Simulation summary

Ag2SiSe3 (Cc) / a thermal average over PBEsol's bands (fitted to HSE06's, with spin-orbit coupling) / n-type conductivity effective mass: 0.23 m_e
orthorhombic Tc2RuAl2B2 (Cmmm) / r2SCAN meta-GGA / bulk modulus K: 253 GPa